DFT results

FeMn₃S₄ (Pmn2₁) by r2SCAN -> max. atomic moment 4.12 μB, spontaneous magnetization 0.07 T, magnetic energy difference ΔE = E_other − EFM (lowest-energy other order) -197 meV per magnetic atom